Computed values

Crystal & Symmetry & Method & Result \\
\hline
LaSiI & P3̄m1 & DFT (r2SCAN) & density 5.13 g/cm³; energy above competing phases -25 meV/atom; cohesive energy 4.56 eV/atom; states at Fermi level 0.30 per eV per atom \\
ZrS2 & P-3m1 & a calculation of effective masses (r²SCAN on HSE06+D3's structure, without spin-orbit coupling) & distance from the holes' edge to the other spin's 0.00 eV \\